| formula | space group | case | method | remark | result |
|---|---|---|---|---|---|
| OH-terminated α-cristobalite SiO₂(101) bearing 4.9 single Si–OH groups per square nanometer | - | C atom (in C12H31MoN4; bonded to 3 H and C; C-C 1.53 Å; one of 3 alike) of the adsorbed product of the step O-H* + Mo(NtBu)2(NMe2)2 → O-Mo(NtBu)(NHtBu)(NMe2)2*, coverage 0.61 per nm² | r2SCAN ΔSCF on r2SCAN+rVV10 geometries | not checked against measurements; the product may have lower forms | core-level C 1s binding-energy shift (relative to C bonded to 3 H and C in gaseous Mo(NtBu)2(NMe2)2) 0.12 eV; initial-state part of the C 1s shift (relative to C bonded to 3 H and C in gaseous Mo(NtBu)2(NMe2)2) 0.62 eV; final-state (screening) part of the C 1s shift (relative to C bonded to 3 H and C in gaseous Mo(NtBu)2(NMe2)2) -0.50 eV |
| (Zn, Si) co-doped layered hexagonal AlN with 8.33% Zn and 8.33% Si on the cation sites, layers held flat | - | clamped to the wurtzite phase's (0001) plane at +3% biaxial strain, one quasi-random Al40Zn4Si4N48 cell | PBEsol | not checked against measurements | ΔE relative to the wurtzite film 215.8 meV per formula unit |
| interfacial Si dangling bond (O₂Si back-bonds) at the Si(110)/SiO₂ interface | - | 1.4 Å into the amorphous SiO2 from interface 1, total charge 0, reaction: Si-H → H in one of that atom's back bonds | RPBE | one path at one site in one model; the bonds that change differ from those named; the same calculation in HSE06 missed its lab check | energy difference between final and initial states, E_f − E_i 1.62 eV |
| free-standing rock-salt (Fm-3m) MgO(210) slab with 16 cation layers | - | 2×1 cell, with 2 H2O taken up on each face per 39 Å² cell | r2SCAN+rVV10 | the same calculation in HSE06 missed its lab check; sensitive to the arrangement of H; the k-mesh can miss a band edge | ionisation potential from the bulk valence band maximum averaged over the two faces 5.08 eV |
| a free-standing (-111) film of 6 cation layers cut from monoclinic (P21/c) HfO2 | - | bare, doped with 1 Ta for Hf and 1 N for O per 44 Å² cell, dopants in the outermost cation layer | one-shot HSE06 on r2SCAN+rVV10 orbitals and geometries | not checked against measurements | solution energy (taking up monoclinic TaON and giving off monoclinic HfO2) 0.065 eV per Ta |
| W(110) with a terrace I coverage of 0.9 nm⁻² | - | etch step *WI2 + *I → WI3(g) (the W is an adatom, and takes I from the terrace), 1.13 nm² cell | RPBE//r2SCAN+rVV10 | not checked against measurements; other bonds change too | activation barrier 0.68 eV; activation energy of the reverse reaction, measured from the adsorbed products 0.64 eV |
| clean (100) surface of TiN | - | butanoic acid adsorbed, 1.16 nm² cell | RPBE//r2SCAN+rVV10 | not checked against measurements | molecular adsorption energy (negative if bound) -0.09 eV |
| a-InGaZnO₄ at a low density of 4.75 g/cm³ | - | O atom (bonded to 3 In; 3.11 Å from the defect) at an O vacancy holding one H (charge +1; as H on metal; the missing O was bonded to 2 In and 1 Zn; nearest metals In at 1.7 Å, In at 2.4 Å, Ga at 3.1 Å, Zn at 3.3 Å and In at 3.6 Å) | r²SCAN | not checked against measurements; a learned potential made the glass; without the cell's charged background, about 0.2 eV higher per unit of positive charge; with the core hole its sign may differ | O 1s binding energy shift without final-state effects, relative to the O average in the defect-free film 0.03 eV; O 1s BE shift (initial state only, same atom, defective minus pristine) 0.00 eV |
| one extra Ru atom in a BPSG network with three B and two P to every 14 Si | - | Fermi level at mid-gap | r2SCAN+rVV10 on r2SCAN geometries | not checked against measurements; the glass is a bond-switching model | most stable charge state 1 e |
| CH₃CH₂C_ads on iridium (111) | - | - | rev-vdW-DF2 | - | Bader net charge Q_ads -0.21 e; adsorption-induced work function shift Δφ for a surface area of 1.03 nm² per adsorbate -0.53 eV; highest harmonic wavenumber of the adsorbate 3022 1/cm |
| Al₃Sc | Pm3̄m | Clᵢ, most stable site, Cl next to 4 Al and 2 Sc, host Al displaced off the lattice sites | r²SCAN | - | nearest Cl–Al separation 2.21 angstrom; nearest Cl–Sc separation 2.62 angstrom; off-centre distance of chlorine from the closest ideal aluminum site (vacated) 1.25 angstrom |
| gaseous GaH3(NMe3) | - | name: trihydrido(trimethylamine)gallium | CCSD(T)//ωB97X-D3(BJ) | not checked against measurements | vertical ionization energy 9.83 eV; first adiabatic ionization energy 8.75 eV |
| clean Ru(0001) | - | band of the antisymmetric N-C stretch of CH3 bonded to N (mixed with the rock of CH3 bonded to N; skeletal bend at Ru bonded to N and 9 Ru; one mode per cell) at the reacting site before the step NMe2* + H* → HNMe2 (earlier: HNMe2 dissociates at a bond to H), 1.0 nm² cell | PBEsol | not checked against measurements | infrared intensity I_⊥ (per cell, field perpendicular to the surface plane) 0.0 km/mol |
| the aqueous oxidation of the Si-Si bond of Si(OH)F-Si on an edge of a ten-atom cage cut from silicon and capped with H, as on a (100) face (a cluster model of silicon) by HO2⁻ | - | 3 further explicit waters, etchant at 1 mol/L, multistep oxidation | LC-ωPBE-D3(BJ)/SMD//B3LYP-D4 | this method missed its lab check | G_rel of the reactant complex (RC) at 25 °C, with the infinitely separated reactants set to zero -19.4 kJ mol⁻¹; free energy of the adduct intermediate relative to the isolated reactants at 25 °C -19.5 kJ mol⁻¹; second transition-state free energy at 25 °C for silicon–oxygen bond formation with hydrogen transfer and cleavage of the Si–Si and O–O bonds, referenced to infinitely separated reactants 16.0 kJ mol⁻¹; G(product complex) − G(separated reactants) at 25 °C -530.4 kJ mol⁻¹ |
| 3C-SiC (F-43m) with Te on 3.12% of the C sites (1.5×10²¹ cm⁻³) | - | periodic array of neutral dopants, at the undoped r2SCAN lattice, no spin-orbit coupling | LAK on r2SCAN geometries | not checked against measurements | number of free electrons donated by each dopant atom 2 |
| gas-phase reaction MoBr5 + SiH4 → MoHBr4 + SiH3Br | - | - | CCSD(T)//PBE0-D3(BJ) | not checked against measurements | apparent enthalpy barrier of the single step at 298 K, relative to infinitely separated reactants 49.7 kJ mol⁻¹ |
| O on Sb's site in free-standing monolayer antimonene (buckled honeycomb) | - | - | HSE06 | a charge is only barely stable; such values missed their lab check | (+1/0) level relative to the valence band maximum 0.01 eV; donor ionization energy (+1/0) 1.79 eV; absolute (+1/0) transition level (vacuum level = 0) -5.23 eV |
| rutile cell of 8 TiO₂ formula units in which tin replaces 1 of the titanium atoms | - | (001) film at 0% biaxial strain, space group C2/m, the ideal rutile cell's axes a ≤ b | PBEsol on r2SCAN+rVV10 geometries | not checked against measurements | mean Born dynamical charge of oxygen in the a direction -2.95 e; site-averaged b-axis Born effective charge of oxygen -2.95 e; mean Z*_cc(O) -3.56 e |
| clean Si0.25Ge0.75(001)-2×1 | - | band of the antisymmetric Si-H stretch of SiH3 bonded to Si (one mode per cell) at the reacting site after the step Si2H6(g) → Si2H5* + H* (at the two atoms of one dimer (bare Si and bare Si)), 2.5 nm² cell | r2SCAN+rVV10 | the product may have lower forms | band position (harmonic approximation) 2220 1/cm; anharmonicity-corrected wavenumber (Morse model) 2142 1/cm; harmonic wavenumber after deuteration (H → D) 1604 1/cm |
| amorphous indium gallium zinc oxide with an atomic ratio of In:Ga:Zn = 4:2:3 | - | Ga atom (neighbours O at 1.84, 1.87, 1.93 and 2.15 Å; H at 1.73 Å; nearest metal Ga at 3.10 Å; 1.73 Å from the defect) at an O vacancy holding one H (charge +1; as H on metal; the missing O was bonded to 2 In and 1 Ga; nearest metals Ga at 1.7 Å, In at 2.2 Å, In at 2.3 Å, Zn at 2.7 Å and Zn at 3.5 Å) | r²SCAN | not checked against measurements; a learned potential made the glass; without the cell's charged background, about 0.2 eV higher per unit of positive charge; with the core hole its sign may differ | Ga 1s binding energy shift without final-state effects, relative to the Ga average in the defect-free film 0.41 eV; Ga 1s BE shift (initial state only, same atom, defective minus pristine) 0.42 eV |
| the gas-phase dissociative ionization e⁻ + V(OH)2 → V(OH)⁺ + OH + 2 e⁻ | - | - | B2GP-PLYP-D3(BJ)//ωB97X-D3(BJ) | not checked against measurements | thermochemical threshold at 0 K 11.99 eV |
| zincite (ZnO) | - | N(O), charge +2, spin 1/2, about Cs symmetry, nucleus: N with 1 O at 1.36 Å and 3 Zn at 1.93 to 2.13 Å, part of the defect and with the most spin | r2SCAN on HSE06 geometries | this charge is never the stable one | C_Q(¹⁴N) -5.23 MHz; integrated spin magnetization in the atom's Voronoi volume 0.495 electrons |
| the reaction Al(iPr-amd)* → Al* + iPr-amd* on Al/Co-terminated CoAl(110) | - | iPr-amd: N,N'-diisopropylacetamidinate | rev-vdW-DF2 | this method missed its lab check; the program warned about an electronic state; DFT didn't follow the whole path | activation energy (E_a) relative to the adsorbed reactant state 1.99 eV |
| monoclinic HfO₂ | P2₁/c | (C(O)–Mg(Hf)) defect complex, charge +2, at a 3-fold site of O, C1 symmetry | r²SCAN | - | mean separation of the defect's carbon atom from 2 neighbouring oxygen atoms 1.321 angstrom; net μ_spin 0 μ_B |
| 4H-SiC | - | Fe(C), 4H polytype, quasi-cubic (k) C site, neutral, Fe relaxed off the site, like an interstitial beside a vacancy, averaged over directions | r2SCAN + T-matrix and Boltzmann transport | this method missed its lab check; rough, as it's largely extrapolated to long waves | phonon thermal conductivity at 300 K and a defect density of 1 × 10²¹ cm⁻³ 60.2 W/(m·K) |
| clean Ge(100)-p(2×2) with buckled dimers | - | C atom (in CH3; bonded to 3 H, and to Ge of the surface) of reacted GaMe3 (split into C2H6Ga (on Ge) and CH3 (on Ge)), coverage 0.78 per nm² | r2SCAN+rVV10 | other products may be lower | C–H bond length 1.09 angstrom; r(C_ads–Ge_surf) 1.97 angstrom; z coordinate relative to the highest non-hydrogen atom of the slab without adsorbate 1.4 angstrom |
| Hf₂Ge | I4/mcm | r2SCAN structure | r²SCAN | - | ρ₀λ product along a (constant mean free path approximation) 30.2 ×10⁻¹⁶ Ω m²; ρ₀λ product along c (constant mean free path approximation) 10.9 ×10⁻¹⁶ Ω m²; ρλ (constant λ, from direction-averaged σ) 19.0 ×10⁻¹⁶ Ω m² |
| clean Cu(111) | - | reaction [Cl]* + Ru(EtCp)2 → EtCp* + [Cl]Ru(EtCp) (Ru(EtCp)2 = bis(ethylcyclopentadienyl)ruthenium) at a full inhibitor layer of trichloro(propyl)silane (bound by Si(nPr)Cl3 → SiC3H7Cl2* + Cl*; 2.0 per nm²), less one molecule per cell,, 1.48 nm² cell | r2SCAN+rVV10 | not checked against measurements; a lower path may exist; from a constrained structure, not a true saddle; the products lie above the transition state | energy of the transition state with respect to the separated reactants 1.45 eV |
| pair of neutral Si and S atoms in vacuum | - | lowest electronic state found, classical scattering by the repulsive part of the potential, by centre-of-mass energy | scalar-relativistic CCSD(T) | not checked against measurements; less sure, as one determinant describes the pair poorly | diffusion cross-section Q⁽¹⁾ at E = 3000 eV 0.297 Å² |
| the gas-phase ion-pair formation e⁻ + AlH2(PH3) → AlH(PH3)⁺ + H⁻ + e⁻ | - | - | ωB97M-V//ωB97X-D3(BJ) | not checked against measurements | thermochemical threshold at 0 K 8.50 eV |
| uncovered Mo(110) compared with a NH₂/NH₃ (3:1)-terminated AlN(0001) surface, one group per top Al atom | - | initial uptake of MoCl5 after the inhibitor 3-hexyne (100 Pa; a layer with a one-molecule gap in each cell wherever it stays), precursor at 10 Pa | transition-state theory on r2SCAN+rVV10 (no better than guessing on published processes) | this method missed its lab check on sticking probabilities; first steps on ideal surfaces, not a film's selectivity; this approach missed its lab check on selectivity; uptake on AlN may be too low; uptake on Mo(110) may be too high | log10 of the uptake rate ratio of Mo(110) to AlN at 250 °C 3.2; log10 of the uptake rate ratio of Mo(110) to AlN at 400 °C 3.6; log10 of the uptake rate ratio of Mo(110) to AlN at 550 °C 3.8 |
| the aqueous cleavage of the Si-C bond of Si(OH)2F-CH2SiH3 (a cluster model of SiC or SiCO) by F⁻ | - | 3 further explicit waters, etchant at 1 mol/L, associative path | DLPNO-CCSD(T)/CBS//B3LYP-D4 plus ωB97M-V/SMD solvation | this method missed its lab check | Gibbs free energy barrier at 25 °C (largest rise from the reactants or any preceding minimum) 144.7 kJ mol⁻¹; log10 k (Eyring, per bond, k in s⁻¹, 25 °C, 1 M etchant) -12.6 |